Computed values

We ran r2SCAN on tetragonal BaAu₄Al₈Si (barium gold aluminum silicide) (No. 139) and found that its average partial charge on barium by Bader partitioning is 1.21 e, its average partial charge on gold by Bader partitioning is -3.36 e, its average partial charge on aluminum by Bader partitioning is 1.77 e and its average partial charge on silicon by Bader partitioning is -1.96 e.
When orthorhombic CrAu₁₄Sb (chromium gold antimonide) (No. 38) is calculated with r2SCAN, the average partial charge on chromium by Bader partitioning is 0.95 e, the average partial charge on gold by Bader partitioning is -0.10 e and the average partial charge on antimony by Bader partitioning is 0.43 e.
We ran r2SCAN+U+rVV10 on monoclinic Rb₂CrI₅ (rubidium chromium iodide) (No. 8) and found that its electron DOS mass mde is 3.1 m0, its effective DOS Nc (T = 300 K) is 1.3e+20 cm⁻³, its energy separation to the next conduction band of the same spin is 0.74 eV, its hole effective mass is 0.98 m0, its m*_DOS,h is 3.3 m0 and its NV (300 K) is 1.5e+20 cm⁻³.
When tetragonal VRuAg₂ intermetallic (No. 129) is calculated with r2SCAN, the C11 is 253 GPa, the C12 is 85.4 GPa, the C13 is 115 GPa, the C33 is 162 GPa, the C44 is 63.6 GPa and the C66 is 61.1 GPa.
When orthorhombic K₂BaCdBiSb (No. 26) is calculated with r2SCAN+rVV10, the electron effective mass along the a axis is 0.067 m0, the effective electron mass in the c direction is 0.097 m0 and the conduction-band effective mass along b is 0.13 m0.
We ran r2SCAN on monoclinic SrAuZn₁₁ intermetallic (No. 12) and found that its nearest-neighbour Zn–Zn distance is 2.57 Å, its first-neighbor distance r(Au–Zn) is 2.59 Å and its first-neighbor distance r(Sr–Zn) is 3.24 Å.
When monoclinic AgAu₂Sn₈ intermetallic (No. 12) is calculated with r2SCAN, the principal component of the electric field gradient at the silver site is -4.63 ×10²¹ V/m² and the EFG asymmetry (Ag) is 0.37.
When RbCuTeBr6 (C2) is calculated with r2SCAN+rVV10, the E(VB) − E(VB−1) is 0.01 eV.
When tetragonal YNiZnSi₂ (yttrium nickel zinc silicide) (No. 119) is calculated with r2SCAN, the Si 3p electron count per atom (filled states) is 3.3 and the Si 3p-band center vs. EF (occupied states) is -3.85 eV.
When Sc2RuGa8 (P4/mmm) is calculated with r2SCAN, the first-neighbor distance r(Ru–Ga) is 2.49 Å, the nearest-neighbour Ga–Ga distance is 2.78 Å and the first-neighbor distance r(Sc–Ga) is 2.88 Å.
We ran r2SCAN+rVV10 shifted to the HSE06 gap on In2Se2S (I41md) and found that its long-wavelength refractive index is 2.28, its electronic contribution to the dielectric constant is 5.21, its real part of the complex refractive index at 589 nm is 2.45, its static electronic birefringence is 0.020, its birefringence value (Δn) at λ = 589 nm is 0.018 and its photon energy hν at the 1 per micron onset of direct absorption is 2.39 eV.
When rhombohedral Sr₄CaAl₉ intermetallic (No. 166) is calculated with r2SCAN, the average partial charge on strontium by Bader partitioning is 1.22 e, the average partial charge on calcium by Bader partitioning is 1.34 e and the average partial charge on aluminum by Bader partitioning is -0.69 e.
When triclinic Li₂C₂N₈·2H₂O (No. 2) is calculated with r2SCAN+rVV10, the C11 is 43.0 GPa, the C12 is 11.9 GPa, the C13 is 18.9 GPa, the C22 is 112 GPa, the C23 is 36.9 GPa and the C33 is 89.6 GPa.
When trigonal K₃MgMn₂Cl₉ (potassium magnesium manganese chloride) (No. 164) is calculated with r2SCAN+U+rVV10 shifted to the HSE06 gap, the photon energy hν at the 1 per micron onset of direct absorption is 5.54 eV, the theoretical blueshift of the absorption onset from the bandgap is 0.09 eV, the photon energy hν at the 10 per micron onset of direct absorption is 6.00 eV, the optical absorption coefficient for vertical transitions at a wavelength of 589 nm is 0.00 per μm and the ideal PCE at 0.5 μm absorber thickness (direct transitions only) is 0.0 %.
When tetragonal Ca₃Au₂Zn intermetallic (No. 123) is calculated with r2SCAN, the unscreened free-carrier plasma energy ħω_p is 6.26 eV, the lowest plasmon energy is 10.86 eV, the LSPR quality factor −ε′/ε″ (λ = 633 nm) is 1.9, the total solar absorptance of an opaque surface is 28 %, the daylight transmittance of a 10 nm film is 62 % and the width of the photon-energy range with hyperbolic dispersion is 0.00 eV.
We ran r2SCAN on rhombohedral Li₂LaAtO₆ (No. 148) and found that its electron effective mass m* is 1.30 m0.